First-principles data

Calculations on Mo1 O4 Sn1 (I4_1md, no. 109) with r2SCAN meta-GGA yield a volume of 11.8 Å³/atom. Calculations on Co1 Nb1 Si1 (F-43m, no. 216) with PET-OMat-S (machine-learned potential) yield a volume of 15.0 Å³/atom.